Simulation summary

PtCdSi (Pnma) was studied in PBEsol, where its electronic density of states near the Fermi level (within about 0.4 eV) equals 0.320 states/eV per atom. Within r2SCAN, Ta2MnPd9 (I4/mmm) (I4/mmm order with 67% unlike pairs) (remark: not the ground state) is found to have an electronic density of states near the Fermi level (within about 0.4 eV) of 0.490 states/eV per atom, a spin polarisation in the vicinity of the Fermi level of 6.96 %, a largest atomic spin magnetic moment of 4.425 μB and an energy relative to the ordered P4/mmm structure of 10.61 meV atom⁻¹. Within HSE06, Ni6CoFe (Cmcm) is found to have an electronic density of states near the Fermi level (within about 0.4 eV) of 0.329 states/eV per atom, a spin polarisation in the vicinity of the Fermi level of -37.63 % and a largest atomic spin magnetic moment of 3.396 μB. Within r2SCAN, PuRu2Si2 (Fmmm) (+3.6% biaxial strain in the (001) plane) (remark: not the ground state) is found to have an electronic density of states near the Fermi level (within about 0.4 eV) of 0.725 states/eV per atom, a spin polarisation in the vicinity of the Fermi level of 8.61 %, a largest atomic spin magnetic moment of 5.023 μB, an E_strain of 52.47 meV atom⁻¹ and a mean biaxial stress (tension positive) of 11.07 GPa. Within rev-vdW-DF2, SnSeTe (P1) is found to have an electronic density of states near the Fermi level (within about 0.4 eV) of 0.515 states/eV per atom. Within r2SCAN, PtNi3Pd8 (P1) (ε_[100] = +0.8%, uniaxial) is found to have an electronic density of states near the Fermi level (within about 0.4 eV) of 0.954 states/eV per atom, a spin polarisation in the vicinity of the Fermi level of -43.61 %, a largest atomic spin magnetic moment of 1.207 μB, an E_strain of 0.373 meV atom⁻¹ and a tension-positive uniaxial stress of 1.030 GPa. Within rVV10, Se (Cmme) (pressure: 3 GPa) is found to have an electronic density of states near the Fermi level (within about 0.4 eV) of 0.314 states/eV per atom. SrCaNb2O6 (Pmn21) (+2.25% uniaxial strain along [010]) was studied in PBEsol, where its electronic density of states near the Fermi level (within about 0.4 eV) equals 0.302 states/eV per atom, its E_strain equals 3.107 meV atom⁻¹ and its tension-positive uniaxial stress equals 3.739 GPa.